| Compound | System | Method | Remark | Result |
|---|---|---|---|---|
| MFM capacitor at V = 0 (film: Pca21 Hf0.5Zr0.5O2 (001), both electrodes: TiN (111) with Ti termination) | 8 cation planes thick, ordered alloy, rock-salt TiN strained to fit the film, abrupt single-domain model, polarization counted from cubic fluorite, with 1/2 O removed and 1/2 F added for each outermost cation at its top interface, polarized away from the top interface, planes counted from the interface that the polarization points away from | r2SCAN+rVV10 | not checked against measurements; the film became distorted at an interface | average cation charge from Bader analysis in cation layer 7 2.54 e; average cation charge from Bader analysis in cation layer 8 1.96 e |
| short-circuited W(110)/Hf0.5Zr0.5O2(001)/W(110) capacitor with a polar Pca2_1 film | 8 cation planes thick, ordered alloy, bcc W strained to fit the film, abrupt single-domain model, polarization counted from cubic fluorite, with Pt in place of the metal of the electrode's first plane at its top interface, polarized toward the top interface, planes counted from the interface that the polarization points away from | r2SCAN+rVV10 | not checked against measurements; an electrode reconstructed | average cation charge from Bader analysis in cation layer 7 2.67 e; average cation charge from Bader analysis in cation layer 8 2.49 e |
| T-phase (P4mm) BaTiO3 (001) layer between two grounded Pt (001) contacts | 17 cation planes thick, ending in BaO, fcc Pt strained to fit the film, abrupt single-domain model, with Ca in place of all the outermost cations at its top interface, polarized away from the top interface, reached by spontaneous reversal from the opposite polarity, planes counted from the interface that the polarization points away from | r2SCAN+rVV10 | not checked against measurements | average cation charge from Bader analysis in cation layer 7 1.56 e; average cation charge from Bader analysis in cation layer 8 2.28 e; average cation charge from Bader analysis in cation layer 9 1.56 e; average cation charge from Bader analysis in cation layer 10 2.28 e; average cation charge from Bader analysis in cation layer 11 1.56 e; average cation charge from Bader analysis in cation layer 12 2.28 e |
| (0001)-oriented wurtzite AlN between shorted (111)-oriented platinum electrodes | 8 cation planes thick, fcc Pt strained to fit the film, abrupt single-domain model, with 1 N added for each outermost cation at its top interface, polarized toward the top interface, planes counted from the interface that the polarization points away from | r2SCAN+rVV10 | not checked against measurements; an electrode reconstructed | average cation charge from Bader analysis in cation layer 7 2.40 e; average cation charge from Bader analysis in cation layer 8 2.40 e |
| a shorted capacitor of wurtzite Al0.67Sc0.33N (0001) on Al(111) and under Ru(0001) | 8 cation planes thick, ordered alloy with zigzag chains of the rarer cation, fcc Al and hcp Ru strained to fit the film, abrupt single-domain model, polarized toward the top interface, planes counted from the interface that the polarization points away from | r2SCAN+rVV10 | not checked against measurements; an electrode reconstructed | average cation charge from Bader analysis in cation layer 7 2.22 e; average cation charge from Bader analysis in cation layer 8 2.12 e |
| a shorted capacitor of polar (Pca21) Hf0.5Zr0.5O2 (111) between Pt(111) electrodes | 10 cation planes thick, ordered alloy, fcc Pt strained to fit the film, abrupt single-domain model, polarization counted from cubic fluorite, planes counted from the interface that the polarization points away from | r2SCAN+rVV10 | not checked against measurements; an electrode reconstructed | average cation charge from Bader analysis in cation layer 7 2.67 e; average cation charge from Bader analysis in cation layer 8 2.67 e; average cation charge from Bader analysis in cation layer 9 2.67 e; average cation charge from Bader analysis in cation layer 10 2.58 e |
| shorted capacitor of polar (Pca21) Hf0.5Zr0.5O2 (001) on Ti-ended TiN(111) and under Ir(111) | 8 cation planes thick, ordered alloy, rock-salt TiN and fcc Ir strained to fit the film, abrupt single-domain model, polarization counted from cubic fluorite, polarized away from the top interface, planes counted from the interface that the polarization points away from | r2SCAN+rVV10 | not checked against measurements; the top electrode is strained by up to 6.9%; the film became distorted at an interface | average cation charge from Bader analysis in cation layer 7 2.55 e; average cation charge from Bader analysis in cation layer 8 2.00 e |
| a shorted capacitor of wurtzite Al0.67Sc0.33N (0001) between Pt(111) electrodes | 8 cation planes thick, ordered alloy with zigzag chains of the rarer cation, fcc Pt strained to fit the film, single domain, with In in place of all the outermost cations at its top interface, polarized toward the top interface, planes counted from the interface that the polarization points away from | r2SCAN+rVV10 | not checked against measurements | average cation charge from Bader analysis in cation layer 7 2.23 e; average cation charge from Bader analysis in cation layer 8 1.40 e |